NaTaO3 (R-3) was studied in HSE06, where its calculated minimum direct band gap equals 6.40 eV. Experiment gives NaTaO3 (perovskite, Pnma) a band gap of 4.0 eV (approximate).